Simulation summary

1. Ge2Sc2Te5 (space group P-3m1): DFT (PBE) mh* (harmonic average over directions) 0.481 m₀
2. TaRu2Al (space group P4/mmm), +2.25% shear strain between [100] and [001]: LAK D(E) averaged from about 0.2 eV below to about 0.2 eV above EF 0.190 states/eV per atom, average electron speed at the Fermi level 4.787 10⁵ m/s, energy relative to the unstrained structure 2.871 meV per atom, stress in shear 2.624 GPa